Relaxed structures from a DFT study of Sb on Si's site near the interface of SiO2 on Si(001) (model 3)

They can include metastable forms and reference structures, such as a clean host or a free molecule. Learned potentials proposed many of the starting structures, and made any amorphous part.

A periodic cell (H6O69SbSi132, charge -1), relaxed in r2SCAN:
208
Lattice="10.8886 0 0 0 10.8886 0 0.5359 0.1607 30.0152" pbc="T T T"
O 8.305 2.823 0.249
O 2.736 8.24 0.178
Si 7.192 1.662 0.637
Si 3.912 9.338 0.577
Si 1.294 1.282 0.742
Si 1.567 7.192 0.653
Si 9.073 9.187 0.746
Si 9.451 3.847 0.82
Si 4.208 4.484 0.75
Si 7.415 7.444 0.765
Si 5.524 2.848 1.871
Si 8.306 5.585 1.95
Si 2.841 0.053 1.972
Si 8.226 0.083 2.05
Si 5.546 8.279 1.951
Si 10.894 8.305 1.993
Si 2.753 5.682 2.074
Si 0.057 2.683 2.162
Si 4.209 1.459 3.29
Si 6.886 4.197 3.291
Si 1.461 4.16 3.361
Si 9.672 6.849 3.388
Si 4.216 6.943 3.397
Si 1.431 9.632 3.354
Si 6.822 9.651 3.39
Si 9.599 1.343 3.486
Si 5.509 0.122 4.747
Si 2.843 2.793 4.689
Si 8.231 2.813 4.7
Si 5.548 5.519 4.716
Si 8.246 8.238 4.686
Si 2.816 8.282 4.719
Si 0.108 0.033 4.801
Si 0.119 5.497 4.757
Si 1.476 1.437 6.085
Si 6.899 1.458 6.093
Si 4.195 4.15 6.073
Si 9.62 4.133 6.082
Si 1.492 6.874 6.084
Si 6.909 6.88 6.08
Si 4.157 9.631 6.098
Si 9.609 9.556 6.103
Si 8.262 0.067 7.441
Si 10.987 2.774 7.446
Si 2.842 5.506 7.447
Si 8.27 5.502 7.434
Si 5.533 8.244 7.432
Si 10.99 8.203 7.442
Si 2.809 0.081 7.466
Si 5.545 2.801 7.451
Si 4.184 1.438 8.799
Si 9.633 1.405 8.823
Si 1.479 4.126 8.797
Si 6.923 4.143 8.812
Si 9.648 6.834 8.799
Si 4.201 6.868 8.819
Si 1.453 9.575 8.803
Si 6.895 9.597 8.803
Si 8.267 8.197 10.121
Si 5.528 0.083 10.154
Si 2.846 2.779 10.174
Si 8.27 2.772 10.186
Si 5.573 5.497 10.173
Si 11.006 5.465 10.155
Si 2.82 8.226 10.171
Si 10.994 10.918 10.178
Si 1.5 1.388 11.517
Si 6.867 1.429 11.545
Si 4.228 4.128 11.541
Si 9.662 4.118 11.542
Si 1.488 6.805 11.513
Si 6.948 6.846 11.53
Si 9.61 9.529 11.496
Si 4.176 9.619 11.52
Si 10.948 8.113 12.829
Si 5.563 8.246 12.81
Si 8.204 10.874 12.815
Si 11.04 2.734 12.863
Si 2.889 5.483 12.895
Si 8.307 5.477 12.917
Si 2.834 10.951 12.944
Si 5.549 2.8 12.983
Si 9.592 1.333 14.085
Si 1.423 9.455 14.129
Si 1.551 4.072 14.226
Si 4.271 6.914 14.205
Si 6.88 9.537 14.247
Si 6.963 4.173 14.344
Si 9.66 6.802 14.325
Si 4.192 1.426 14.376
Si 10.877 10.758 15.397
Si 2.811 8.197 15.524
Si 8.368 2.691 15.551
Si 11.091 5.394 15.597
Si 5.752 5.766 15.644
Si 8.259 8.199 15.629
Si 5.571 10.908 15.665
Si 3.035 2.984 15.752
O 1.067 0.866 16.133
Si 10.117 3.639 16.8
Si 7.251 1.142 16.918
Si 4.207 4.635 16.862
Si 1.787 6.573 16.878
Si 4.014 9.635 16.904
Si 9.394 9.753 16.907
Si 6.923 7.116 17.232
Si 0.83 1.998 17.267
O 2.338 2.613 17.25
O 3.006 5.618 17.421
O 8.34 10.908 17.433
H 3.119 10.563 17.651
O 4.984 3.993 18.141
O 6.695 1.952 18.221
H 9.744 4.014 18.175
O 1.071 7.223 18.186
O 9.973 8.986 18.241
Si 5.413 8.523 18.37
O 0.344 1.216 18.598
O 7.543 4.4 18.82
Si 6.28 3.373 18.869
O 9.558 6.407 18.894
Si 10.605 7.656 18.938
Si 7.989 5.958 19.078
O 6.047 9.779 19.243
O 4.811 7.477 19.492
Si 10.932 1.176 20.184
O 5.835 3.102 20.383
O 11.03 8.058 20.442
O 9.337 1.095 20.514
O 4.699 0.737 20.729
O 7.749 6.172 20.677
Si 5.686 10.349 20.727
O 0.661 2.53 20.783
O 0.705 10.695 20.768
O 3.259 2.882 21
Si 4.613 7.599 21.103
Si 4.729 2.281 21.23
O 3.102 7.141 21.434
Si 10.94 9.35 21.413
O 7.055 10.837 21.41
O 1.625 4.877 21.532
O 4.936 9.139 21.515
Si 1.817 3.253 21.646
Si 8.62 0.176 21.659
O 9.359 9.624 21.66
O 5.585 6.622 21.929
Si 7.042 5.965 22.129
Si 2.466 5.982 22.369
O 6.959 4.418 22.613
O 5.205 2.421 22.769
O 0.805 9.052 22.798
O 8.83 0.881 23.084
O 1.641 2.685 23.14
O 3.639 5.155 23.115
O 7.803 6.77 23.291
O 1.62 6.676 23.541
Si 6.216 3.371 23.619
H 2.063 3.126 23.887
Si 0.737 7.949 23.982
O 10.147 7.383 24.135
O 7.224 2.418 24.432
Si 8.152 1.093 24.537
Si 8.682 6.989 24.628
O 5.393 4.216 24.729
Si 4.006 5.038 24.686
O 7.312 10.659 24.945
O 2.772 4.17 25.295
O 4.155 6.489 25.354
O 1.243 8.6 25.352
O 8.737 5.622 25.509
O 8.126 8.196 25.514
O 9.353 1.409 25.566
O 5.589 8.714 25.67
H 2.761 10.584 25.765
Si 7.085 9.358 25.942
O 0.723 2.752 26.137
Si 4.625 7.639 26.408
Si 2.144 9.425 26.421
Si 1.985 3.641 26.609
Si 10.169 2.223 26.69
O 3.305 8.412 26.949
Si 8.931 5.13 27.045
O 9.333 3.555 27.102
O 3.006 2.73 27.456
O 1.551 4.934 27.464
O 7.258 9.786 27.46
O 5.182 4.208 27.627
O 5.399 6.872 27.607
O 1.188 9.954 27.618
O 10.097 6.04 27.746
O 7.553 5.336 27.847
O 10.449 1.183 27.899
Sb 5.993 0.463 28.061
Si 5.993 5.493 28.212
Si 4.205 3.173 28.46
Si 0.548 5.58 28.552
Si 11.07 10.748 28.61
O 4.928 1.941 29.133
O 9.957 9.718 29.182
O 5.098 10.043 29.233
O 7.414 0.955 29.331
O 1.332 6.759 29.333
H 7.673 7.383 29.346
O 10.956 4.45 29.596
H 2.358 2.31 29.72
O 3.634 4.106 29.677
O 5.822 5.506 29.838
O 0.942 0.313 29.963

A periodic cell (H6O69SbSi132, charge -1), relaxed in r2SCAN:
208
Lattice="10.8886 0 0 0 10.8886 0 0.5359 0.1607 30.0152" pbc="T T T"
O 2.573 8.181 0.036
O 8.328 2.702 0.294
Si 4.412 4.151 0.61
Si 1.495 7.048 0.597
Si 7.724 7.298 0.749
O 5.067 8.934 0.73
Si 1.346 1.372 0.761
Si 7.228 1.578 0.8
Si 9.245 9.135 0.764
Si 9.48 3.732 0.855
Si 3.485 8.846 1.261
Si 2.779 5.414 1.8
Si 5.906 8.092 1.932
Si 2.797 0.07 2.021
Si 8.441 5.474 2.024
Si 5.678 2.818 2.069
Si 0.108 8.226 2.069
Si 8.316 10.855 2.103
Si 0.069 2.616 2.228
Si 4.119 6.99 3.051
Si 4.247 1.398 3.34
Si 1.528 4.095 3.345
Si 6.982 4.203 3.428
Si 1.453 9.614 3.426
Si 9.624 1.276 3.548
Si 9.748 6.797 3.459
Si 6.937 9.544 3.463
Si 5.501 5.551 4.647
Si 2.89 2.745 4.722
Si 2.858 8.181 4.669
Si 5.559 0.028 4.761
Si 8.288 2.757 4.768
Si 0.213 5.435 4.783
Si 8.316 8.15 4.774
Si 0.115 10.866 4.871
Si 1.513 1.39 6.111
Si 6.925 1.394 6.12
Si 4.253 4.128 6.071
Si 9.692 4.082 6.114
Si 1.559 6.827 6.111
Si 6.906 6.799 6.087
Si 4.194 9.525 6.085
Si 9.645 9.496 6.177
Si 8.3 5.452 7.435
Si 0.15 2.724 7.484
Si 5.569 2.757 7.458
Si 2.895 5.453 7.467
Si 0.155 8.143 7.476
Si 5.574 8.186 7.451
Si 2.856 10.897 7.453
Si 8.286 10.905 7.482
Si 4.215 1.381 8.795
Si 9.666 1.362 8.846
Si 1.524 4.085 8.819
Si 6.96 4.091 8.818
Si 4.238 6.823 8.839
Si 9.675 6.782 8.809
Si 1.499 9.529 8.819
Si 6.915 9.548 8.829
Si 8.298 8.151 10.134
Si 2.885 2.728 10.182
Si 8.303 2.733 10.203
Si 11.039 5.424 10.167
Si 5.614 5.453 10.183
Si 2.859 8.185 10.192
Si 5.55 10.931 10.169
Si 11.032 10.876 10.191
Si 1.53 1.354 11.53
Si 4.259 4.09 11.546
Si 1.512 6.772 11.526
Si 6.976 6.811 11.546
Si 9.637 9.493 11.502
Si 4.202 9.587 11.542
Si 6.889 1.396 11.552
Si 9.691 4.087 11.557
Si 10.969 8.082 12.838
Si 5.592 8.217 12.826
Si 8.227 10.843 12.815
Si 11.069 2.706 12.873
Si 2.917 5.45 12.899
Si 8.336 5.45 12.932
Si 5.578 2.774 12.99
Si 2.859 10.922 12.961
Si 9.609 1.309 14.081
Si 1.438 9.429 14.134
Si 1.574 4.054 14.237
Si 4.288 6.888 14.211
Si 9.678 6.786 14.341
Si 6.902 9.521 14.258
Si 4.217 1.411 14.382
Si 6.983 4.154 14.354
Si 10.896 10.746 15.393
Si 8.392 2.672 15.548
Si 2.821 8.172 15.527
Si 11.114 5.385 15.606
Si 8.279 8.193 15.645
Si 5.773 5.754 15.652
Si 5.597 10.902 15.672
Si 3.065 2.974 15.757
O 1.09 0.875 16.095
Si 10.131 3.633 16.799
Si 7.276 1.139 16.929
Si 4.227 4.628 16.87
Si 1.802 6.56 16.901
Si 4.014 9.636 16.881
Si 9.417 9.753 16.914
Si 0.851 1.997 17.238
Si 6.92 7.126 17.243
O 2.363 2.598 17.253
O 3.024 5.605 17.439
O 8.358 10.9 17.449
H 3.115 10.563 17.624
O 6.742 1.97 18.231
O 5.012 3.995 18.15
H 9.746 3.998 18.176
O 1.086 7.205 18.217
O 10 8.989 18.248
Si 5.384 8.531 18.363
O 0.356 1.192 18.553
Si 6.31 3.386 18.881
O 7.561 4.429 18.877
O 9.563 6.419 18.927
Si 10.618 7.66 18.954
Si 7.986 5.998 19.097
O 6.008 9.796 19.234
O 4.739 7.514 19.491
Si 10.93 1.198 20.132
O 9.33 1.125 20.444
O 5.85 3.105 20.389
O 11.026 8.086 20.462
O 4.671 0.764 20.741
O 0.659 2.56 20.714
O 7.712 6.285 20.685
Si 5.658 10.376 20.713
O 0.702 10.733 20.75
O 3.255 2.926 20.99
Si 4.544 7.645 21.099
Si 4.719 2.313 21.224
O 1.6 4.923 21.43
Si 10.928 9.4 21.401
O 7.039 10.868 21.368
O 3.024 7.232 21.46
O 4.915 9.173 21.519
Si 8.601 0.234 21.599
Si 1.794 3.303 21.584
O 9.35 9.687 21.651
O 5.497 6.638 21.912
Si 6.986 6.066 22.123
Si 2.355 6.04 22.328
O 6.954 4.514 22.599
O 5.195 2.483 22.763
O 0.786 9.127 22.797
O 8.785 1.002 22.997
O 1.577 2.775 23.09
O 3.513 5.235 23.12
O 7.679 6.926 23.299
O 1.392 6.667 23.452
Si 6.193 3.466 23.588
H 2.007 3.212 23.834
Si 0.648 8.007 23.953
O 10.007 7.618 24.164
O 7.224 2.544 24.412
Si 8.117 1.196 24.453
Si 8.558 7.148 24.637
O 5.34 4.321 24.666
Si 3.935 5.11 24.672
O 7.232 10.762 24.797
O 2.73 4.221 25.308
O 4.077 6.573 25.333
O 1.255 8.569 25.321
O 9.338 1.41 25.484
O 8.658 5.749 25.457
O 7.963 8.319 25.577
O 5.448 8.859 25.587
H 2.735 10.603 25.631
Si 6.92 9.536 25.826
O 0.699 2.751 26.144
Si 2.107 9.485 26.347
Si 4.555 7.736 26.358
Si 10.111 2.242 26.628
Si 1.968 3.632 26.614
O 9.246 3.576 26.955
Si 8.851 5.148 26.952
O 3.268 8.512 26.959
O 7.013 10.132 27.321
O 5.479 1.769 27.447
O 3.024 2.704 27.403
O 5.011 4.448 27.367
O 1.532 4.889 27.518
O 5.42 7.035 27.542
O 1.139 10.078 27.49
O 7.469 5.34 27.748
O 10.033 5.992 27.688
O 10.325 1.22 27.864
Si 4.541 2.986 27.915
Si 5.92 5.592 28.091
Si 11.332 5.515 28.536
Sb 5.757 11.013 28.544
Si 11.09 10.852 28.559
O 10.065 9.785 29.217
O 1.138 6.741 29.309
H 7.846 7.215 29.363
O 7.205 0.984 29.489
O 4.545 3.134 29.533
O 10.879 4.36 29.559
O 5.72 5.457 29.697
O 1.079 0.504 29.789
H 2.489 2.557 29.923

A periodic cell (H6O69SbSi132, net moment 1 μB), relaxed in r2SCAN:
208
Lattice="10.8886 0 0 0 10.8886 0 0.5359 0.1607 30.0152" pbc="T T T"
O 2.594 8.154 0.092
O 8.336 2.688 0.297
Si 4.41 4.146 0.593
Si 1.492 7.02 0.627
Si 1.32 1.326 0.735
O 5.091 8.954 0.747
Si 7.229 1.565 0.783
Si 9.491 3.717 0.844
Si 7.683 7.274 0.757
Si 9.211 9.114 0.754
Si 3.508 8.966 1.181
Si 2.791 5.396 1.822
Si 5.673 2.803 2.048
Si 8.438 5.454 2.018
Si 5.89 8.094 1.974
Si 2.753 0.075 2.077
Si 0.081 8.21 2.061
Si 8.306 10.841 2.096
Si 0.08 2.601 2.217
Si 4.194 6.869 3.154
Si 4.258 1.395 3.349
Si 1.521 4.081 3.352
Si 6.984 4.176 3.41
Si 1.42 9.582 3.447
Si 9.623 1.265 3.533
Si 9.736 6.78 3.459
Si 6.935 9.549 3.482
Si 2.88 2.732 4.725
Si 5.541 5.513 4.685
Si 2.866 8.168 4.665
Si 5.559 0.028 4.776
Si 8.29 2.744 4.77
Si 0.204 5.422 4.783
Si 8.32 8.148 4.779
Si 0.104 10.864 4.882
Si 1.51 1.379 6.119
Si 6.93 1.39 6.128
Si 4.235 4.114 6.079
Si 9.69 4.07 6.118
Si 1.555 6.814 6.103
Si 6.916 6.811 6.105
Si 4.193 9.522 6.087
Si 9.643 9.492 6.188
Si 8.302 5.438 7.443
Si 0.148 2.717 7.491
Si 5.577 2.756 7.463
Si 2.887 5.452 7.475
Si 0.161 8.14 7.478
Si 5.568 8.186 7.463
Si 2.851 10.887 7.46
Si 8.285 10.9 7.494
Si 4.212 1.381 8.796
Si 1.518 4.082 8.827
Si 6.958 4.089 8.83
Si 4.235 6.819 8.849
Si 9.675 6.78 8.811
Si 1.496 9.525 8.83
Si 6.913 9.548 8.839
Si 9.665 1.359 8.856
Si 8.298 8.15 10.138
Si 2.882 2.726 10.187
Si 8.302 2.731 10.213
Si 11.034 5.421 10.173
Si 5.612 5.453 10.192
Si 2.857 8.183 10.2
Si 5.549 10.934 10.175
Si 11.031 10.874 10.2
Si 1.528 1.353 11.537
Si 1.509 6.77 11.531
Si 9.635 9.491 11.509
Si 4.201 9.588 11.545
Si 6.888 1.396 11.56
Si 4.257 4.088 11.552
Si 9.689 4.085 11.565
Si 6.976 6.81 11.551
Si 10.969 8.08 12.844
Si 5.593 8.219 12.829
Si 8.225 10.841 12.821
Si 11.069 2.705 12.88
Si 2.916 5.449 12.903
Si 8.335 5.449 12.939
Si 5.578 2.774 12.998
Si 2.859 10.922 12.966
Si 9.606 1.309 14.084
Si 1.439 9.427 14.138
Si 1.575 4.054 14.243
Si 4.288 6.888 14.214
Si 9.678 6.785 14.348
Si 6.903 9.52 14.264
Si 4.219 1.41 14.387
Si 6.983 4.154 14.361
Si 10.899 10.746 15.394
Si 2.824 8.171 15.532
Si 8.393 2.672 15.554
Si 11.115 5.385 15.612
Si 8.282 8.194 15.649
Si 5.774 5.757 15.656
Si 5.597 10.9 15.678
Si 3.069 2.974 15.761
O 1.094 0.883 16.08
Si 10.135 3.631 16.804
Si 7.277 1.139 16.935
Si 4.231 4.629 16.876
Si 1.804 6.56 16.908
Si 4.014 9.635 16.887
Si 9.422 9.755 16.919
Si 0.855 1.993 17.236
Si 6.924 7.128 17.247
O 2.368 2.596 17.253
O 3.026 5.604 17.44
O 8.361 10.9 17.448
H 3.11 10.565 17.621
O 6.744 1.97 18.234
O 5.019 3.995 18.151
H 9.75 3.997 18.18
O 1.09 7.207 18.221
O 10.004 8.989 18.249
Si 5.391 8.535 18.37
O 0.358 1.177 18.541
Si 6.316 3.387 18.884
O 7.568 4.429 18.872
O 9.568 6.421 18.931
Si 10.623 7.663 18.961
Si 7.992 5.997 19.098
O 6.014 9.805 19.232
O 4.758 7.515 19.5
Si 10.936 1.202 20.122
O 9.337 1.134 20.434
O 5.858 3.111 20.393
O 11.028 8.094 20.466
O 4.673 0.772 20.736
O 0.666 2.573 20.682
O 7.709 6.281 20.683
Si 5.665 10.387 20.711
O 0.708 10.743 20.753
O 3.26 2.937 20.981
Si 4.557 7.656 21.107
Si 4.721 2.319 21.22
O 1.608 4.935 21.411
Si 10.931 9.412 21.403
O 7.045 10.886 21.363
O 3.035 7.245 21.46
O 4.926 9.185 21.521
Si 8.607 0.249 21.593
Si 1.795 3.314 21.562
O 9.354 9.701 21.654
O 5.508 6.656 21.933
Si 6.994 6.067 22.125
Si 2.358 6.049 22.314
O 6.952 4.517 22.605
O 5.189 2.489 22.764
O 0.786 9.137 22.802
O 8.792 1.026 22.989
O 1.562 2.786 23.067
O 3.514 5.246 23.114
O 7.711 6.916 23.297
O 1.389 6.668 23.439
Si 6.188 3.469 23.588
H 2.008 3.215 23.805
Si 0.66 8.011 23.949
O 10.024 7.63 24.202
Si 8.114 1.202 24.439
O 7.214 2.545 24.419
Si 8.572 7.145 24.641
O 5.336 4.324 24.67
Si 3.932 5.117 24.663
O 7.235 10.757 24.766
O 2.726 4.225 25.297
O 4.072 6.574 25.345
O 1.295 8.565 25.311
O 9.322 1.408 25.492
O 8.671 5.75 25.473
O 7.954 8.31 25.576
O 5.442 8.87 25.585
H 2.729 10.627 25.682
Si 6.921 9.537 25.796
O 0.696 2.74 26.142
Si 4.557 7.741 26.358
Si 2.111 9.48 26.359
Si 10.108 2.234 26.627
Si 1.964 3.629 26.593
O 9.258 3.575 26.979
Si 8.856 5.146 26.964
O 3.279 8.519 26.983
O 7.027 10.155 27.288
O 5.495 1.801 27.431
O 3.024 2.704 27.388
O 5.002 4.467 27.369
O 1.53 4.884 27.508
O 5.431 7.049 27.546
O 1.12 10.032 27.511
O 10.029 5.993 27.722
O 7.472 5.335 27.763
O 10.328 1.205 27.865
Si 4.534 3.002 27.898
Si 5.923 5.603 28.087
Si 11.343 5.504 28.534
Sb 5.77 11.035 28.488
Si 11.056 10.816 28.553
O 10.012 9.757 29.205
O 1.168 6.714 29.327
H 7.795 7.208 29.373
O 7.21 0.98 29.471
O 4.523 3.139 29.523
O 10.902 4.346 29.564
O 5.712 5.463 29.699
O 1.025 0.435 29.821
H 2.502 2.454 29.865

A periodic cell (H6O69SbSi132, net moment 1 μB), relaxed in r2SCAN:
208
Lattice="10.8886 0 0 0 10.8886 0 0.5359 0.1607 30.0152" pbc="T T T"
O 2.785 8.087 0.249
O 8.314 2.684 0.276
Si 4.405 4.208 0.541
Si 1.367 1.25 0.695
Si 7.149 1.585 0.693
Si 1.583 7.05 0.658
Si 4.02 9.075 0.741
Si 9.104 9.11 0.73
Si 9.454 3.726 0.827
Si 7.441 7.35 0.793
Si 2.786 5.363 1.877
Si 2.886 10.837 1.949
Si 5.637 2.824 2.022
Si 8.344 5.489 1.979
Si 0.045 8.218 2
Si 5.609 8.05 2.13
Si 8.212 10.844 2.061
Si 0.079 2.557 2.167
Si 4.23 1.375 3.293
Si 1.479 4.036 3.343
Si 1.471 9.541 3.342
Si 6.976 4.145 3.393
Si 4.19 6.651 3.35
Si 9.705 6.776 3.399
Si 9.604 1.225 3.472
Si 6.848 9.536 3.45
Si 2.858 2.694 4.708
Si 2.844 8.118 4.671
Si 8.287 8.144 4.737
Si 5.528 0.039 4.769
Si 8.291 2.709 4.752
Si 0.163 5.41 4.75
Si 5.566 5.399 4.791
Si 0.133 10.821 4.805
Si 1.489 1.345 6.091
Si 6.922 1.369 6.117
Si 4.209 4.034 6.113
Si 9.672 4.053 6.098
Si 1.515 6.783 6.091
Si 6.923 6.801 6.109
Si 4.173 9.506 6.066
Si 9.646 9.472 6.13
Si 8.3 5.419 7.448
Si 0.137 2.698 7.473
Si 5.573 2.708 7.491
Si 2.867 5.427 7.47
Si 0.138 8.12 7.466
Si 5.555 8.175 7.454
Si 2.831 10.862 7.453
Si 8.292 10.878 7.467
Si 4.196 1.343 8.802
Si 9.654 1.345 8.84
Si 1.504 4.058 8.82
Si 6.946 4.076 8.83
Si 4.221 6.803 8.835
Si 9.666 6.764 8.812
Si 1.476 9.505 8.82
Si 6.913 9.532 8.822
Si 8.288 8.137 10.136
Si 2.875 2.71 10.186
Si 8.296 2.718 10.209
Si 5.6 5.444 10.19
Si 11.029 5.407 10.174
Si 2.845 8.168 10.193
Si 5.548 10.911 10.175
Si 11.02 10.863 10.193
Si 1.518 1.341 11.534
Si 4.248 4.079 11.548
Si 1.503 6.759 11.528
Si 9.626 9.483 11.504
Si 4.194 9.57 11.54
Si 6.879 1.388 11.554
Si 9.679 4.075 11.563
Si 6.965 6.802 11.55
Si 10.965 8.077 12.841
Si 5.584 8.211 12.834
Si 8.218 10.836 12.818
Si 11.064 2.7 12.88
Si 2.912 5.444 12.904
Si 8.329 5.445 12.938
Si 5.575 2.771 12.995
Si 2.857 10.914 12.962
Si 9.597 1.308 14.08
Si 1.436 9.423 14.137
Si 1.567 4.055 14.241
Si 4.282 6.884 14.221
Si 9.672 6.785 14.345
Si 6.894 9.521 14.264
Si 4.214 1.409 14.382
Si 6.976 4.157 14.364
Si 10.896 10.752 15.389
Si 2.821 8.173 15.538
Si 8.39 2.675 15.551
Si 11.112 5.391 15.613
Si 8.279 8.2 15.647
Si 5.775 5.767 15.666
Si 5.593 10.907 15.68
Si 3.071 2.981 15.753
O 1.089 0.896 16.065
Si 10.131 3.638 16.801
Si 7.275 1.149 16.939
Si 4.23 4.634 16.88
Si 1.8 6.565 16.918
Si 4.009 9.645 16.89
Si 9.421 9.763 16.914
Si 0.856 2.003 17.228
O 2.37 2.603 17.242
Si 6.923 7.148 17.255
O 3.021 5.605 17.441
O 8.359 10.907 17.441
H 3.097 10.58 17.606
O 5.019 3.996 18.149
O 6.753 1.987 18.236
H 9.743 4.005 18.175
O 1.088 7.213 18.229
O 10.008 8.999 18.238
Si 5.397 8.569 18.381
O 0.366 1.192 18.533
Si 6.325 3.406 18.888
O 7.571 4.453 18.859
O 9.567 6.44 18.941
Si 10.623 7.682 18.971
Si 7.99 6.019 19.11
O 6.018 9.85 19.223
O 4.776 7.551 19.514
Si 10.95 1.242 20.118
O 9.35 1.183 20.421
O 5.878 3.146 20.4
O 11.023 8.135 20.468
O 4.679 0.823 20.72
O 0.689 2.617 20.658
O 7.701 6.301 20.689
Si 5.675 10.443 20.704
O 0.717 10.782 20.749
O 3.274 2.991 20.957
Si 4.567 7.713 21.122
Si 4.726 2.365 21.222
O 7.056 10.948 21.347
O 1.628 4.988 21.392
Si 10.932 9.457 21.405
Si 1.81 3.367 21.545
O 3.041 7.305 21.459
O 4.931 9.247 21.515
Si 8.618 0.311 21.591
O 9.356 9.758 21.651
O 5.526 6.736 21.96
Si 6.997 6.111 22.146
Si 2.364 6.103 22.309
O 6.918 4.564 22.614
O 5.174 2.53 22.768
O 0.786 9.183 22.801
O 8.815 1.105 22.974
O 1.581 2.841 23.05
O 3.526 5.319 23.114
O 7.749 6.936 23.309
O 1.369 6.71 23.415
Si 6.165 3.513 23.604
H 1.992 3.298 23.793
Si 0.667 8.057 23.951
O 10.032 7.701 24.235
Si 8.126 1.266 24.427
O 7.219 2.601 24.403
O 5.306 4.359 24.687
Si 3.923 5.191 24.674
Si 8.582 7.202 24.668
O 7.26 10.805 24.7
O 2.676 4.327 25.273
O 4.088 6.651 25.345
O 1.34 8.602 25.296
O 9.323 1.479 25.492
O 8.698 5.822 25.525
O 5.426 8.956 25.515
O 7.933 8.371 25.571
H 2.681 10.711 25.729
Si 6.909 9.616 25.759
O 0.721 2.746 26.161
Si 4.581 7.836 26.34
Si 2.107 9.526 26.374
Si 10.117 2.277 26.641
Si 1.986 3.66 26.579
O 9.304 3.638 27.013
Si 8.873 5.206 27.013
O 3.295 8.587 26.989
O 6.985 10.263 27.228
O 5.751 2.186 27.3
O 3.118 2.766 27.299
O 4.91 4.718 27.363
O 1.527 4.881 27.527
O 5.512 7.203 27.519
O 1.067 10.004 27.521
Si 4.62 3.174 27.797
O 7.473 5.383 27.796
O 10.047 6.049 27.791
O 10.32 1.224 27.871
Si 5.929 5.75 28.089
Sb 5.615 0.308 28.274
Si 11.381 5.539 28.563
Si 11.006 10.807 28.551
O 9.93 9.764 29.193
O 1.29 6.714 29.345
O 7.038 1.05 29.433
O 4.509 3.257 29.444
H 7.66 7.289 29.385
O 10.914 4.396 29.606
O 5.595 9.586 29.609
O 5.696 5.575 29.709
O 0.981 0.385 29.837
H 2.534 2.366 29.794
